Task: estimate the DD-RSH-CAM result for Pt on Zr's site in HfZrO4 in Cmmm.
Answer: nearest-neighbor Pt-O distance (charge state +2) 1.96 Å, displacement of Pt from the lattice site in charge state +2 0.06 Å, nearest-neighbor Pt-O distance (charge state 0) 2.02 Å, displacement of Pt from the lattice site in charge state 0 0.01 Å, nearest-neighbor Pt-O distance (charge state -1) 2.05 Å and displacement of Pt from the lattice site in charge state -1 0.00 Å

Task: estimate the DFT (r2SCAN) result for Pt(W) in WO3 in P21/c, #14 (remark: this charge state isn't settled).
Answer: nearest-neighbor Pt-O distance (charge state -1) 1.89 Å, displacement of Pt from the lattice site in charge state -1 0.20 Å, nearest-neighbor Pt-O distance (charge state -2) 1.94 Å and displacement of Pt from the lattice site in charge state -2 0.20 Å

Task: estimate the DFT (r2SCAN) result for Pt on Ti's site in tetragonal BaTiO3 in P4mm (remark: the perfect host is probably unstable at 0 K).
Answer: nearest-neighbor Pt-O distance (charge state 0) 2.02 Å, displacement of Pt from the lattice site in charge state 0 0.14 Å, nearest-neighbor Pt-O distance (charge state -1) 2.04 Å, displacement of Pt from the lattice site in charge state -1 0.11 Å, nearest-neighbor Pt-O distance (charge state -2) 2.03 Å and displacement of Pt from the lattice site in charge state -2 0.12 Å